{"compound": "Sn3Rh3Sc2", "space_group": "P6_3/mcm", "method": "PBE", "magnetic moment per atom [μB per atom]": 0.00}
{"compound": "Li4Cu2Te3", "space_group": "I4/mmm", "method": "r2SCAN+rVV10", "magnetic moment per atom [μB per atom]": 0.00}
{"compound": "NaLi2AlP2", "space_group": "I-42d", "method": "r2SCANh", "magnetic moment per atom [μB per atom]": 0.00}
{"compound": "Mn2NaAsTe", "space_group": "P4mm", "method": "r2SCAN+rVV10", "magnetic moment per atom [μB per atom]": 0.00}